Computed values

rVV10 run on Ta3V2CN4 [No. 156] finished: mean atomic volume = 10.4 Å³/atom
GGA-PBEsol run on MoPt7 [No. 187] finished: frequency of the lowest Γ-point optical mode (negative values denote imaginary frequencies) = 51.52 cm^-1
GGA-PBEsol run on ordered Sn0.125Ge0.25Si0.625 [No. 25] (remark: doubtful: the gap is so narrow that the bands may be inverted) finished: CBM effective mass = 0.27 m_e
GGA-PBEsol run on Ba2LuWO6 [P4/mmm], P4/mmm order with 33% unlike pairs finished: electronic density of states near the Fermi level (within about 0.4 eV) = 0.276 states/eV per atom, ΔE vs. Fm-3m order = 107.7 meV/atom
r²SCAN run on orthorhombic NiGe, +1% biaxial strain in the (001) plane (remark: doubtful) finished: strain energy per atom = 1.905 meV/atom
GGA-PBEsol run on LaYScAlO6 [R3] finished: elastic modulus C33 = 251.6 GPa, elastic modulus C44 = 77.93 GPa, polycrystalline Poisson's ratio ν (Hill average) = 0.275, longitudinal sound velocity vl (polycrystalline) = 7.116 km/s, polycrystalline shear wave velocity = 3.963 km/s, Debye characteristic temperature from elastic data = 579.8 K
r²SCAN-L run on Pd5Si2 [No. 15] (remark: doubtful: it includes the strain energy of another functional's geometry) finished: formation energy = -0.51 eV per atom
GGA-PBEsol run on HfTa2SiC4 [P3m1] (remark: without LO-TO splitting) finished: highest-frequency Γ mode without LO–TO splitting = 699 cm^-1
rSCAN run on Hf2CoAl3 [No. 194] finished: electronic density of states near the Fermi level (within about 0.4 eV) = 0.603 states/eV per atom, degree of spin polarisation around EF = 20.50 %, highest spin magnetic moment among all atomic sites = 1.113 μ_B
rSCAN run on Ti3MnS6 [R-3] finished: magnetization M = 0.34 Bohr magnetons per atom
HSE run on Mn2Co4AlGe [No. 166] (remark: doubtful) finished: mean atomic volume = 13.1 Å³/atom
PET-OMat-S (machine-learned potential) run on MoCoPt2 [No. 123] finished: mean atomic volume = 14.3 Å³/atom